Calculated properties

Crystal  Functional  Remark  E_segr vs the solute in its ground-state site in bulk Mo (<0 = bound) [eV]
magnesium diffusing along a symmetric Σ3 (112)[1-10] tilt grain boundary in BCC molybdenum  r2SCAN meta-GGA  this method missed its lab check  -0.02